Calculated properties

| compound | symmetry | case | method | remark | γ_surf [J/m2] |
|---|---|---|---|---|---|
| Pb₂CdSe₃ (101̄0) | P3̄m1, #164 | 14.6 Å film | r2SCAN+rVV10+SOC | doubtful: it includes the strain energy of another functional's geometry | 0.52 |
| VMoMnFeAl (112̄0) | R3m, #160 | 8.1 Å film | DFT (LDA) | doubtful: it includes the strain energy of another functional's geometry | 3.00 |
| Pb₂HgF₆ (100) | Immm, #71 | 8.2 Å film | hybrid DFT (HSE06) | - | 0.19 |
| ilmenite-type MgGeO3 | R-3 | (10-11) surface, 4.1 Å film | rigid-ion Morse (force field) | - | 1.36 |